DFT results

According to r2SCAN, monoclinic NaO6OsY2 (P21/c, no. 14) has a formation enthalpy of -2.7 eV atom⁻¹.